Task: estimate the ωB97X-D3(BJ) result for the prereaction complex for the ligand exchange WOCl4(g) + Al(C2H5)3(g) → WO(C2H5)Cl3(g) + Al(C2H5)2Cl(g) (singlet).
Answer: relative entropy at 298 K and 1 bar (vs. separated reactants) -201.3 J/(mol K) and Hirshfeld fragment charge (first reactant) 0.15 e

Q: What does ωB97M-V/C-PCM//B3LYP-D4 give for Ge(GeH3)F2-H oxidation at the Ge-H bond (Ge cluster model, oxidant: H2O2, solvent: water) (3 further explicit waters, etchant at 1 mol/L, multistep oxidation) (remark: this method missed its lab check; the change with temperature is unreliable; probably too high, as this functional overestimates saddles with a long O-O bond; ωB97M-V's barriers for Ge and SiGe are far above those from measured etch rates)?
A: The decadic logarithm of the Eyring–Polanyi rate per bond in s⁻¹ at 80 °C with etchant at 1 mol dm⁻³ is -8.8.

Q: What does r²SCAN ΔSCF on r²SCAN+rVV10 geometries give for a Hf atom (in C6H17HfN2; bonded to H and 2 N, and to 2 O of the surface) of the adsorbed product of the step O-Hf(NEtMe)3* → O-HfH(NEtMe)2* + MeN=CHMe (earlier: Hf(NEtMe)4 binds at O-H and loses NEtMe as HNEtMe) on hydroxylated monoclinic HfO2(-111) surface (2.3 terminal OH/nm², 2.3 bridging OH/nm²) (coverage 0.76 per nm²) (remark: its lab check passed, but had no case like this; its calibration, in a metal, may not carry over; the product may have lower forms; less sure for a transition metal in a compound)?
A: The Hf 4f7/2 binding energy (referenced to the vacuum level of the adsorbate-free surface, calibrated to one measured line) is 20.55 eV.

Q: What does r²SCAN+rVV10 give for the reaction HfCp2Cl2 → Hf(C5H5)2Cl* + Cl* (HfCp2Cl2 = dichlorobis(cyclopentadienyl)hafnium) on hydroxylated monoclinic ZrO2(-111) with 4.5 bridging OH nm⁻² (1.33 nm² cell)?
A: The qB(reacting Zr, TS) from Bader charge analysis is 2.66 e, the qB(reacting O, TS) from Bader charge analysis is -1.31 e, the qB(reacting Hf, TS) from Bader charge analysis is 2.33 e and the qB(reacting Cl, TS) from Bader charge analysis is -0.75 e.

Q: What does HSE06-D3(BJ)//r²SCAN+rVV10 give for the reaction Zn(CH3)* + F* + Al(CH3)3(g) → Zn(CH3)2* + AlF(CH3)2(g) at a top Zn atom (originally bonded to 5 F) on ZnF2(110) (1.65 nm² cell) (remark: not checked against measurements; a state may be metastable)?
A: The reaction energy of ligand uptake is 0.71 eV.

Q: What does r²SCAN with HSE06 band edges give for a ruthenium-for-titanium substitution in cubic STO (in the growth that favours it most, with chemical potentials relative to the elements of 0 eV for Ru and -6.88 eV for Ti) (remark: not checked against measurements)?
A: The defect formation energy ΔHD,q (q = +3, EF = EV) is -3.71 eV, the defect formation energy ΔHD,q (q = +2, EF = EV) is -2.95 eV, the defect formation energy ΔHD,q (q = +1, EF = EV) is -2.12 eV, the defect formation energy ΔHD,q (q = 0, EF = EV) is 0.10 eV, the defect formation energy ΔHD,q (q = -1, EF = EV) is 2.50 eV and the defect formation energy ΔHD,q (q = -2, EF = EV) is 5.06 eV.

Q: What does ωB97M-V//ωB97X-D3(BJ) give for the gas-phase dissociation RuBr(CO)4⁺ → Ru(CO)4⁺ + Br (remark: not checked against measurements; far from the other functionals)?
A: The 0 K dissociation energy is 2.06 eV.

Q: What does PBEsol ΔSCF on r²SCAN+rVV10 geometries give for a surface Ru atom (bonded to 6 Al and 4 Ru, and to Cl of the adsorbate; level with the adsorbate-free surface's top heavy atom; one of 4 alike) beside intact adsorbed TiCl4 on bare RuAl(110) surface (coverage 1.00 per nm²) (remark: its lab check passed, but had no case like this; partly dissociated, with a bond stretched by over 18%; at best metastable, as a reacted form is lower)?
A: The XPS chemical shift of Ru 3d5/2 from the substrate component is -0.04 eV.

Q: What does DFT-LDA give for wurtzite Al0.75Sc0.25N alloyed with In at 4.17% of the cation sites (stress-free, one quasi-random Al34Sc12In2N48 cell, lowest unconstrained path found for polarization reversal in 48 formula units) (remark: not checked against measurements)?
A: The ΔEsw (switching barrier) is 75.1 meV per formula unit.

Task: estimate the PW6B95-D3(BJ)//ωB97X-D3(BJ) result for the gas-phase reaction Si(CH3)3(OCH3) + SiH(OSiH3)3 → Si(CH3)3(Si(OSiH3)3) + CH3OH (second reactant: a molecular model of a hydride; surface modeled: silica) (remark: not checked against measurements).
Answer: Δ‡H at 298 K (singlet PES, referenced to separated reactants) 264.0 kJ mol⁻¹

Task: estimate the HSE result for a bismuth-for-magnesium substitution in cubic MgO (magnesia) [Fm-3m, no. 225] (charge +1).
Answer: Bi self-force constant (same in all directions) 22.6 eV/Å²

Q: What does LAK on r²SCAN geometries give for In2O3 (Ia-3) doped with tin to 9.5×10²⁰ cm⁻³ (3.12% of the indium sites) (periodic array of neutral dopants, site beside 6 O, at the undoped r2SCAN lattice, site symmetry -3, no spin-orbit coupling) (remark: the same calculation in HSE06 missed its lab check; another form is close in energy, and other methods may prefer it)?
A: The EF − EV is 3.036 eV, the blue shift of the absorption edge is 1.134 eV, the optical m* for n-type carriers is 0.394 m₀ and the unscreened free-carrier plasma energy is 1.83 eV.